Simulation summary

tetragonal MgIn2Po4 [#82] | r2SCAN meta-GGA | calculated largest energy gap near the Fermi level 0.758 eV | calculated HOMO-LUMO energy gap ΔEHL 0.758 eV
cubic SrTiO3 [Pm-3m] | DFT (PBEsol) | cell length a 3.896 Å | mass per unit volume 5.153 g/cm^3 | ⟨dNN⟩ 2.109 Å | average distance from Sr to its 12 nearest neighbors 2.755 Å; vs measured: a = 3.9 Å (cubic), density 5.12 g/cm³ (perovskite, from unit-cell volume)
trigonal RuNiCu8Al2 [#156], V_Al⁰ (next to 8 Cu), 36-atom cell, from the pure elements | r2SCAN+SOC (remark: doubtful) | formation enthalpy 1.49 eV
tetragonal LaRh4Ge2 [#136], V_La⁰, 28-atom cell, from the pure elements | r2SCAN+SOC (remark: doubtful: it includes the strain energy of another functional's geometry) | formation enthalpy 3.93 eV